[PBEsol ΔSCF on r2SCAN geometries] diamond-cubic Ge (space group Fd-3m), Bi on Ge's site next to In on Ge's site, at the measured lattice, charge 0, atom: Bi with 3 Ge at 2.67 Å and 1 In at 2.81 Å, part of the defect (remark: such values missed their lab check, which had only other elements; one k-point can split like atoms by about 0.3 eV; the frozen core may make Bi's shifts too large): core-level Bi 4f binding-energy shift (relative to Bi on Ge's site at charge +1) = -0.47 eV
[PBEsol ΔSCF on r2SCAN geometries] diamond cubic Si (space group Fd-3m, no. 227), complex formed by substitutional Bi and substitutional Pt, charge +1, atom: Bi with 3 Si at 2.57 to 2.65 Å and 1 Pt at 2.62 Å, part of the defect (remark: such values missed their lab check, which had only other elements; the ground state's spin is unsure; one k-point can split like atoms by about 0.3 eV; the frozen core may make Bi's shifts too large): core-level Bi 4f binding-energy shift (relative to Bi on Si's site at charge +1) = -0.41 eV